DFT results

Crystal & Space group & System & Functional & Remark & Substitution energy [eV] \\
\hline
L12 NbRu$_3$ & - & substitutional Ir on the Nb site (IrNb), 1-in-8 replacement & AM05 & doubtful: it includes the strain energy of another functional's geometry & 0.68 \\
TiSnTaSe6 & P3m1 & Pb substituting for Sn, 1 in 4 & PET-OMat-S (machine-learned potential) & doubtful: it includes the strain energy of another functional's geometry & 1.09 \\
Pt$_3$In$_2$ & P6$_3$/mmc, hexagonal & substitutional Tl on the In site (TlIn) (site 2 of 3), 1-in-16 replacement & PBEsol & - & 0.95 \\
Mo$_3$Co & Pm$\bar{3}$n, cubic & substitutional Fe on the Co site (FeCo), 1-in-8 replacement & PBEsol & - & -0.05 \\
Pt5Cu4 & P1 & Au substituting for Cu (site 1 of 4), 1 in 16 & HSE06 & doubtful: it includes the strain energy of another functional's geometry & 0.39 \\
CdHg2Zn2Te5 & P1 & Li substituting for Zn (site 2 of 2), 1 in 6 & TM & doubtful: it includes the strain energy of another functional's geometry & -0.70 \\
Mg2LaZn3 & P6/mmm & Hg substituting for Zn, 1 in 18 & LDA & doubtful: it includes the strain energy of another functional's geometry & -0.50 \\
V2Rh9Al & P4/mmm & Zn substituting for Al, 1 in 4 & PET-OMAD-S (machine-learned potential) & - & 1.40 \\
Ti$_6$PdBi & Pm$\bar{3}$, cubic & substitutional Pb on the Bi site (PbBi), 1-in-4 replacement & PBEsol & - & 0.26 \\
Cl1 I1 Rb1 & No. 2 & potassium substitutional on rubidium, site fraction 1/10 & BEEF-vdW & doubtful: it includes the strain energy of another functional's geometry & 0.06 \\
Mg$_2$Rh$_6$C & Fm$\bar{3}$m, cubic & substitutional P on the C site (PC), 1-in-4 replacement & PET-OMat-S (machine-learned potential) & - & -1.25 \\
Cu$_3$NbS$_2$Te$_2$ & Cmm2, orthorhombic & substitutional P on the S site (PS), 1-in-8 replacement & r2SCAN & - & 1.72 \\